{"compound": "wurtzite Al₀.₈₃Sc₀.₁₇N alloyed with Ga at 8.33% of the cation sites", "system": "zero stress, one Al₃₆Sc₈Ga₄N₄₈ SQS supercell, coherent switching path through the planar layered-hexagonal structure", "method": "PBEsol", "remark": "not checked against measurements", "ΔE_sw (switching barrier) [meV per formula unit]": 139.6, "energy offset of the reversed-polarization state from the starting state, without dopant migration [meV per formula unit]": 1.3}
{"compound": "clean C54-TiSi₂(001) slab", "system": "F atom (bonded to Mo, and to Ti of the surface; one of 3 alike) of intact adsorbed MoF6, surface coverage 0.64 nm⁻²", "method": "r2SCAN+rVV10", "remark": "the thin slab distorts; the surface is metastable, as it has a lower form; partly dissociated, with a bond stretched by over 18%; at best metastable, as a reacted form is lower; a bond of the surface opens", "d(F–Mo) [Å]": 2.10, "adsorbate–surface F–Ti bond length [Å]": 2.10, "perpendicular height above the outermost heavy atom of the adsorbate-free substrate [Å]": 1.6}
{"compound": "Σ29 (520)[001] symmetric tilt grain boundary in diamond-cubic Ge", "method": "HSE06", "remark": "not checked against measurements; may depend on the cell's size", "work of separation [J m-2]": 1.91}
{"compound": "zincblende GeSi", "space_group": "F4̄3m", "system": "tungsten in an interstitial position", "method": "DD-RSH-CAM", "remark": "a lower state may be missing; this method missed its lab check", "maximum stable charge state, q_max [e]": 1, "lowest stable charge state q [e]": 0.00}
{"compound": "clean tungsten (110) surface", "system": "reaction AlMe2(OiPr) → AlC4H10O* + CH3* (AlMe2(OiPr) = isopropoxodimethylaluminium) at a full inhibitor layer of aniline (bound by aniline → C6H6N* + ½ H2; 2.0 per nm²), less one molecule per cell,, 1.48 nm² periodic slab, gas held at 10 Pa", "method": "transition-state theory on rev-vdW-DF2//r2SCAN+rVV10", "remark": "not checked against measurements; from a constrained structure, not a true saddle; the product can fall back, so it assumes a further step that takes 1 s; with estimated vibrations", "log10 of the net rate per site in s⁻¹ at 150 °C, ignoring competing reactions": 4.3, "log10 of the net rate per site in s⁻¹ at 250 °C, ignoring competing reactions": 4.1, "log10 of the net rate per site in s⁻¹ at 350 °C, ignoring competing reactions": 3.7}
{"compound": "C on B's site beside C on N's site in free-standing monolayer h-BN", "method": "HSE06", "remark": "not checked against measurements", "formation energy when neutral (from graphite, α-B and N2 gas) [eV]": 4.77}
{"compound": "P42/nmc-phase HfO₂ with 6.25% Y and 3.12% Ce cation substitution, compensated by vacancies on 1.56% of the O sites", "system": "0 GPa, Hf₂₉Y₂CeO₆₃ quasirandom supercell, single configuration", "method": "r2SCAN+rVV10", "remark": "this method missed its lab check", "energy relative to the polar o-phase (Pca2_1) [meV per formula unit]": 35.2}
{"compound": "amorphous In-Ga-Zn oxide (In:Ga:Zn = 2:3:1)", "system": "Ga atom (neighbours O at 1.80, 1.83 and 1.86 Å; H at 1.65 Å; nearest metal Ga at 2.89 Å; 1.61 Å from the defect) at an O vacancy holding one H (charge -1; as H on metal; the missing O was bonded to 1 In and 2 Ga; nearest metals Ga at 1.6 Å, Ga at 2.2 Å, In at 2.5 Å, Ga at 2.7 Å and Ga at 3.5 Å)", "method": "r2SCAN ΔSCF", "remark": "not checked against measurements; a learned potential made the glass; it may ionize in a larger cell; metals trap two of the electrons, and in HSE06 such forms are almost never as stable as charge +1; without the cell's charged background, about 0.2 eV higher per unit of positive charge", "Ga 2p core-level binding energy shift relative to the Ga average in the defect-free film [eV]": -0.04}
{"compound": "SiHOC(CH₃)(CHC(CH₃)(O)) adsorbed on the Rh(111) surface", "method": "optB88-vdW//rev-vdW-DF2", "remark": "the same calculation in rev-vdW-DF2 missed its lab check", "energy of formation from CH₄(g), H₂O(g), SiH₄(g) and H₂(g) [eV]": 1.92}
{"compound": "amorphous SiO₂ bearing 4.1 OH groups per square nanometer", "system": "C atom (in a molecule with no bond to the surface; bonded to 2 H, O and C) of intact adsorbed SiMe3(OEt), surface coverage 0.69 nm⁻²", "method": "HSE06 ΔSCF on r2SCAN+rVV10 geometries", "remark": "its lab check passed, but had no case like this; one small patch, and a learned potential made the glass; the surface is metastable, as it has a lower form", "binding energy E_b of the carbon 1s level with respect to the vacuum level of the surface without adsorbates (calibrated to one measured line) [eV]": 292.02}
{"compound": "monoclinic hafnia", "system": "complex of a nitrogen dopant on an oxygen site and a magnesium dopant on a hafnium site, ground-state structure at each charge state q", "method": "r2SCAN", "remark": "not checked against measurements", "lowest principal value of the elastic dipole tensor for q = +1, E_F = E_VBM (positive = expansive) [eV]": -2.6, "intermediate principal value of the elastic dipole tensor (positive = expansive) for charge state +1, Fermi level at the VBM [eV]": 4.8, "maximum principal elastic dipole, charge +1, E_F − E_VBM = 0 (positive for expansion) [eV]": 9.8}
{"compound": "asymmetric 48.9° grain boundary (1 -4 0)/(-10 -2 7) (Σ51) in L12 Zr3Al", "method": "PBEsol + Landauer transport", "remark": "the same calculation in r2SCAN missed its lab check on pure metals' clean boundaries; may depend on the cell's size", "RA product [fΩ m²]": 2.99, "average reflection probability R for electrons incident from the (1 4̄ 0) grain [%]": 60.8, "average reflection probability R for electrons incident from the (1̄0 2̄ 7) grain [%]": 60.1, "area-normalised Landauer conductance, G/A [×10¹⁵ S/m²]": 0.2025}